| Formula | Symmetry | System | Theory | Result |
|---|---|---|---|---|
| orthorhombic ordered AlP₀.₈As₀.₂ | Imm2 | -1% strain applied along the [100] axis | DFT (PBEsol) | hole mass (harmonic mean over directions) 0.425 m_e; energy relative to the unstrained cell 0.816 meV/atom; uniaxial stress, positive in tension -1.218 GPa |
| orthorhombic K₂CuAs | Cmcm | - | optB88-vdW | hole mass (harmonic mean over directions) 2.037 m_e |